First-principles data

Calculations on the (010) surface plane of HgGeSe in P21/m (film thickness 7.9 Å) with DFT-LDA yield an electron affinity (EA) of 4.3 eV.